DFT results

Compound; Space group; System; Theory; Remark; Result; measured
Na2ZnGeO4; C2221; -; PBE+D3; doubtful: it relaxed to a cell whose proportions differ from the given one's by over 8%; formation enthalpy -1.8 eV/atom; -
In2NSb; Cm, No. 8; -3.6% uniaxial strain along [100]; DFT-LDA; -; theoretical bandgap energy 0.0 eV; -
In3Ni; Pm-3m, No. 221; -; PET-OMat-S (machine-learned potential); -; relative energy E_rel (reference: Immm structure) 241.2 meV per atom; -
Ag6BiGa; Pmm2, No. 25; -; GGA-PBE; -; theoretical bandgap energy 0.0 eV; -
Cs2O3Pb; Cmc2_1, No. 36; -; PBEsol+D3; -; theoretical Eg (direct) 1.616 eV; -
Ga2TeSe; R3m; -; DFT-LDA; -; compression modulus 33 GPa; -
Si2C3; I-4m2; -1.2% uniaxial strain along [001]; r²SCAN; -; average transverse strain 0.290 %; -
PbTaCSn; P3m1; -; PET-OMat-S (machine-learned potential); -; "elastic constant C44 3.33 GPa; Poisson's ratio (Hill) 0.402"; -
Ti3SnO8; C2/m; +2.4% biaxial strain in the (001) plane, other dimensions held; GFN1-xTB (tight binding); -; me* 0.93 mₑ; -
HfN2Ru; P-6m2, No. 187; -; GGA-PBEsol; -; "crystal density 11.99 g cm⁻³; mean nearest-neighbor separation 2.197 angstrom; unit-cell edge length a 3.092 angstrom; cell parameter along the c axis 5.148 angstrom; mean bond length between the Ru site and its 6 nearest neighbours 2.193 angstrom"; -
cubic O3W; -; +1.6% biaxial strain in the (110) plane; GW (G0W0 from PBE); -; theoretical Eg (direct) 2.175 eV; unstrained O3W (P21/c): smallest direct gap 3.5 eV (direct optical gap, photoelectrochemical)
La7Ni3; P6_3mc, No. 186; -1% biaxial strain in the (10-10) plane; r²SCAN; -; density of states within about 0.4 eV of the Fermi energy 1.017 states/eV per atom; -
Sn4S2Se3Te3; P3m1; on the lattice of Pt4S2Se3Te3; r²SCAN+D3(BJ); -; "mean nearest-neighbor separation 2.687 angstrom; mean bond length between the Sn site and its 6 nearest neighbours 2.702 angstrom"; -
Ba2O6SnTi; Amm2, No. 38; +1.5% uniaxial strain along [001], other dimensions held; rigid-ion Morse (force field); doubtful; "strain energy 2.638 meV per atom; uniaxial stress σ (positive in tension) 4.118 GPa"; -
FeMnNi4Pt2; C2/m, No. 12; -; GGA-PBEsol; -; net magnetic moment μ 1.2 μ_B/atom; -
HfN3WZr; P3m1, No. 156; -; MACE-MPA-0 (machine-learned potential); -; compression modulus 268 GPa; -